First-principles data

Task: estimate the r2SCAN+rVV10 result for Pb(111)/CaF<sub>2</sub>(111) (remark: this method failed a lab check: a work of adhesion's change between two substrates).
Answer: ideal work of separation (W<sub>sep</sub>) 0.28 J m⁻², adhesion work (no more than twice the surface energy of the metal) 0.28 J m⁻² and contact angle 113 degrees

Task: estimate the r²SCAN result for Ti<sub>2</sub>N on top of InAlP<sub>2</sub>(001).
Answer: interface energy E<sub>int</sub> 0.56 J m⁻²